{"compound": "reconstructed OH-terminated amorphous InGaZnO4 after addition of HCl at 5.2 per nm²", "system": "recoil ejection of H2O from the surface, non-covalently held H2O, kicked as one body along the outward normal with 1.122 eV, O depth 1.08 Å from the topmost atom, 1.16 nm² cell, 0 K, one trajectory", "method": "r2SCAN molecular dynamics", "remark": "may be off, as the trajectory didn't conserve energy well; a learned potential made the glass", "rise of the H2O (at 16.3 fs) [Å]": 0.54, "rise of the H2O (at 34.3 fs) [Å]": 1.03, "rise of the H2O (at 55.3 fs) [Å]": 1.52, "rise of the H2O (at 79.3 fs) [Å]": 2.01, "rise of the H2O (at 106.3 fs) [Å]": 2.52, "rise of the H2O (at 134.8 fs) [Å]": 3.01}